## gas-phase dissociative electron attachment e⁻ + HfEtCl3 → HfCl3 + C2H5⁻
CCSD(T)//ωB97X-D3(BJ) results
remark: not checked against measurements
thermochemical threshold E_th(0 K): 3.39 eV